When ordered Mg0.5Cd0.5Se (Cm, monoclinic) is calculated with r²SCAN+rVV10 shifted to the HSE06 gap, the calculated onset above band gap is 0.04 eV, the onset of direct absorption at 10 per μm is 3.70 eV, the direct absorption at 589 nm is 0.00 per μm and the efficiency of an ideal solar cell 0.5 μm thick by direct absorption is 11.2 %.

We ran r²SCAN+rVV10 on C16H14N2O3 (P-1) and found that its hole mass (along b) is 5.4 m_e and its hole mass (at 20° from [101]) is 39 m_e.

When C14H15NO2 (Aea2, orthorhombic) is calculated with r²SCAN+rVV10, the nearest neighbours (H–N) is 1.01 Å, the nearest neighbours (C–H) is 1.08 Å, the nearest neighbours (C–O) is 1.36 Å and the nearest neighbours (C–N) is 1.39 Å.

We ran r2SCAN on LaZrRh (P4/nmm, tetragonal) and found that its mean interband ε2 from 800 to 2500 nm is 22.